DFT results

- baddeleyite-type HfO2, Al–La complex (Al_Hf–La_Hf), most stable geometry for each charge state: DFT (r2SCAN) (remark: not checked against measurements) minimum eigenvalue of the elastic dipole tensor P(q = -2), electron chemical potential at the VBM (positive for a defect that expands the host) 1.1 eV, intermediate principal value of the force dipole tensor (elastic dipole, positive for dilation of the crystal) in the -2 charge state, EF at the valence band top 10.8 eV, most positive principal value of the elastic dipole tensor for charge state -2, Fermi level pinned at the VBM (positive for an expansive defect) 26.1 eV
- adsorbate-free GaP(110), etch step *GaF + HF(g) → *GaF-F + H (on 1 P) (HF splitting its H-F bond; once the site has reacted with 1 HF), lateral cell area of 1.25 nm²: r2SCAN+rVV10 Ga-F separation at the saddle point (bond formed in the reaction) 2.04 Å, fluorine-hydrogen distance in the transition-state geometry, for the bond that breaks 1.39 Å, lower bound on the imaginary frequency of the first-order saddle point 502 cm^-1
- one more Cl atom on NiAl(110) with Al/Ni termination and 7.5 Cl per nm² already adsorbed, simulation cell of 0.94 nm² in the surface plane: rev-vdW-DF2 net QTAIM charge on the adsorbate -0.72 e, ΔΦ_ads 0.00 eV, highest harmonic wavenumber of the adsorbate 219 cm^-1
- substitutional Al on the Si site near the interface of SiO2 on the polar faces of Al0.25Ga0.75N, 3.7 Å inside a-SiO2, from interface 1, the metal face (0001) of Al0.25Ga0.75N against SiO2, at a 4-fold O-coordinated site: HISS (remark: one site in one model; shallow levels aren't counted) defect charge q stable over the whole Al0.25Ga0.75N bandgap -1 e
- amorphous Ga-Zn-O with Ga:Zn = 1:5, O atom (bonded to 1 Ga and 2 Zn; 3.37 Å from the defect) at an O vacancy holding two H (charge +2; as one H on metal and a hydroxyl; the missing O was bonded to 2 Ga and 1 Zn; nearest metals Ga at 1.7 Å, Zn at 2.0 Å, Ga at 2.9 Å, Zn at 3.0 Å and Ga at 3.3 Å): DFT (r2SCAN) (remark: not checked against measurements; a learned potential made the glass; without the cell's charged background, about 0.2 eV higher per unit of positive charge; with the core hole its sign may differ) initial-state chemical shift of the O 1s binding energy from its mean in the defect-free film -0.26 eV, O 1s binding energy shift in the initial-state approximation, relative to the same atom without the defect 0.15 eV
- hydroxylated wurtzite ZnO(10-10), with 3.0 terminal OH, 3.0 bridging OH and 3.0 H2O per nm² of surface, C atom (in C5HF6O2; bonded to 3 F and C; one of 2 alike) of reacted hexafluoroacetylacetone (enol) (split into C5HF6O2 (on Zn) and H (on O)), adsorption density 0.75 nm⁻²: r2SCAN ΔSCF on r2SCAN+rVV10 geometries (remark: its lab check passed, but had no case like this; other products may be lower) C 1s binding energy (referenced to the vacuum level of the adsorbate-free surface, calibrated to one measured line) 297.30 eV
- magnesium- and hafnium-codoped wurtzite Al0.75Sc0.25N, with 2.08% and 2.08% of cation sites occupied, respectively, σ = 0, Al34Sc12HfMgN48 SQS (one configuration), homogeneous P reversal, wurtzite → h-BN-like → inverted wurtzite: DFT-LDA (remark: not checked against measurements) ferroelectric switching energy barrier 69.8 meV per formula unit, ΔE(reversed − initial), same dopant site occupancy 6.5 meV per formula unit, switched charge density along c divided by two (Ps) 114.3 μC/cm²
- YAG (Y3Al5O12), Bi on Al's site, on the 16a site with 6 O neighbours at a mean 1.92 Å: r2SCAN with HSE06 band edges (remark: spin-orbit coupling matters here, and is left out; a charge may not be stable; the host's gap may be too narrow) (2+/+) double donor level above the valence band 2.38 eV, (2+/+) double donor level below the conduction band 3.88 eV, (+/0) donor level above the valence band 2.47 eV, (+/0) donor level below the conduction band 3.78 eV
- Co at the coincidence interface of Ir(111) with two sheets of graphene, one solute atom per 0.83 nm², matched at 13:16 surface cells, rotated by 13.9°, graphene strained by -0.5% and -0.5%: r2SCAN+rVV10 (remark: not checked against measurements; an idealized interface, with no sites tried inside the graphene) segregation energy at the most stable site, relative to a substitutional site in bulk Ir (negative = favorable segregation) -0.34 eV
- SiO2/4H-SiC(1-100) interface, Si atom (bonded to 3 C at 1.83 Å; 2.1 Å from the defect's centre; 5.5 Å into the 4H-SiC from the interface) at a C vacancy (charge +2; 5.6 Å into the 4H-SiC from the interface) in a stack: hybrid DFT (HSE06) (remark: one small model of the interface) q_Si (IAO, ground state) 0.96 e
- near-interface Si dangling bond (three N neighbours) with an extra H, Si3N4 on GaN(1-100), 5.0 angstroms inside the Si3N4 (amorphous) from interface 2: DFT (r2SCAN) (remark: one site in one model; a lower structure may be missing; not checked against measurements) E_bind(H) referenced to H interstitial 4.6 Å deep in a-Si3N4, EF = EC of GaN, positive for binding 0.61 eV
- Mn at the Σ5 (001) twist grain boundary in bcc Mo, substituting on the most compressed Mo site, one solute atom per 0.99 nm²: DFT (r2SCAN) (remark: this method missed its lab check) segregation energy relative to a substitutional site in bulk Mo (negative = favorable segregation) -0.23 eV
- amorphous Ga2O3, Ga atom (bonded to 4 O; 2.99 Å from the defect) at interstitial H (charge -1; as H on metal; nearest metals Ga at 1.5 Å, Ga at 2.2 Å, Ga at 2.7 Å, Ga at 2.8 Å and Ga at 2.9 Å): DFT (r2SCAN) (remark: not checked against measurements; a learned potential made the glass; usually not the lowest form at this charge; without the cell's charged background, about 0.2 eV higher per unit of positive charge; with the core hole its sign may differ) initial-state chemical shift of the Ga 1s binding energy from its mean in the defect-free film -0.07 eV, Ga 1s binding energy shift in the initial-state approximation, relative to the same atom without the defect 0.04 eV
- CoSi2(111) without adsorbates, its outer trilayer consisting of one Co plane between two Si planes, surface Si atom (bonded to Co, and to O and 2 Cl of the adsorbate; 1.2 Å above the adsorbate-free surface's top heavy atom) beside reacted WOCl4 (split into Cl2OW (on Co and Si), Cl (on Si) and Cl (on Co and Si)), adsorption density 0.91 nm⁻²: r2SCAN+rVV10 (remark: other products may be lower) bond length d(Si-Co) 2.16 Å, Si–O bond length to the adsorbate 1.67 Å, shortest Si–Cl bond length to the adsorbate 2.05 Å, longest Si–Cl(ads) bond length 2.39 Å
- bare tetragonal SrTiO3(001), TiO2-ended, ordered monolayer of the amine C10H6F17N (R-NH2 → RNH2*, R = 1H,1H,2H,2H-perfluorodecyl), 3.3 × 10¹⁴ molecules/cm², 1 per cell: r2SCAN+rVV10 on rev-vdW-DF2 geometries (remark: not checked against measurements) energy change per molecule on reaction of the gas with the uncoated surface (negative if energy is released) -2.13 eV
- dangling bond on an N atom bonded to three Al, near the Al2O3–Al0.25Ga0.75N(0001) interface, 1.1 Å into the Al0.25Ga0.75N from interface 2, the N face, (000-1), of Al0.25Ga0.75N against Al2O3, total charge 0, reaction: N-H + H′2 → N-H′ + HH′: r2SCAN+rVV10 (remark: one path at one site in one model; not checked against measurements) initial-state energy EIS referenced to the isolated neutral passivated dangling bond and H2(g) 0.85 eV, transition-state energy ETS referenced to the isolated neutral passivated dangling bond and H2(g) 2.82 eV, EFS relative to isolated neutral passivated site + H2(g) 0.85 eV